Computed values

| Compound | Space group | Method | Volume [Å³/atom] |
|---|---|---|---|
| monoclinic NbZrW2C4 | P2/m | DFT (r2SCAN) | 11.1 |
| orthorhombic Ti2SiGeO8 | Pmma | DFT-PBEsol | 9.6 |
| PbZn2SnTe4 | Pmmm | DFT (r2SCAN) | 28.8 |
| tetragonal Sr3Sc2O6 | I4/mmm | hybrid DFT (HSE06) | 15.1 |